First-principles data

Compound, Functional, Remark, "κ_min (Cahill-Pohl, 300 K) [W/(m K)]", Cahill-Pohl minimum thermal conductivity at high temperature [W/(m K)], v_L [km/s], Transverse acoustic velocity [km/s]
"amorphous tin hafnium indium oxide (Hf/(Sn+Hf+In) = 0.18, In/(Sn+Hf+In) = 0.16)", r2SCAN+rVV10, a learned potential made the glass, 0.94, 1.1, 5.08, 2.60
amorphous IZO (In:Zn = 74:26), r2SCAN+rVV10, a learned potential made the glass, 0.88, 0.97, 4.89, 2.42
"amorphous SiZrON (26.1 at.% Si, 8.7 at.% Zr, 56 at.% O and 9.1 at.% N)", r2SCAN+rVV10, a learned potential made the glass, 1.1, 1.3, 6.05, 3.47
amorphous hafnium yttrium titanium oxide (Hf0.8Y0.11Ti0.09O1.945), r2SCAN+rVV10, a learned potential made the glass, 0.88, 0.97, 4.55, 2.37
amorphous aluminum silicon oxide (Al0.87Si0.13O1.565), r2SCAN+rVV10, a learned potential made the glass, 1.4, 1.8, 7.82, 4.26
"amorphous bismuth tungsten niobium tantalum oxide (W/(Bi+W+Nb+Ta) = 0.18, Nb/(Bi+W+Nb+Ta) = 0.12, Ta/(Bi+W+Nb+Ta) = 0.12)", r2SCAN+rVV10, a learned potential made the glass, 0.55, 0.57, 3.12, 1.67
"amorphous tin zinc indium germanium oxide (Zn/(Sn+Zn+In+Ge) = 0.39, In/(Sn+Zn+In+Ge) = 0.08, Ge/(Sn+Zn+In+Ge) = 0.06)", r2SCAN+rVV10, a learned potential made the glass, 0.94, 1.0, 5.03, 2.56
"amorphous Si0.215C0.785:H (21 at.% H, 2.788 g/cc)", r2SCAN+rVV10, a learned potential made the glass; the glass is under strong stress, 1.9, 3.7, 11.7, 6.71